[PBE+D3(BJ)] TaMoS2Se2 in P3m1, +3% biaxial strain in the (0001) plane: ΔE vs. the undeformed cell = 23.82 meV atom⁻¹, mean in-plane stress σ_∥ (positive = tensile) = 6.468 GPa